Calculated properties

## O atom occupying a grain-boundary interstice in hcp Ru, asymmetric 86° boundary, (8 -9 1 5)/(4 -3 -1 -15), stability rank 3 (of 143 sites, from the most stable down) by ML interatomic potential, 0.97 solute atoms per nm² of area
RPBE results
remark: not checked against measurements
solute segregation energy with respect to the most stable solute site in bulk Ru (negative for attraction): -1.96 eV